First-principles data

Q: What does LAK on r2SCAN geometries give for an In atom (neighbours O at 2.10, 2.15, 2.21, 2.26 and 2.29 Å; H at 1.85 Å; nearest metal In at 3.07 Å; 1.85 Å from the defect) at interstitial H (charge -1; as H on metal; nearest metals In at 1.8 Å, In at 1.9 Å, In at 2.6 Å, Zn at 3.2 Å and In at 3.6 Å) in melt-quenched amorphous InGaZnO4 (quench rate 270 K/ps) (remark: such values missed their lab check, which had only other elements; a learned potential made the glass; usually not the lowest form at this charge)?
A: The indium-115 quadrupolar coupling C_Q is 160 MHz and the asymmetry parameter of the nuclear quadrupole interaction is 0.73.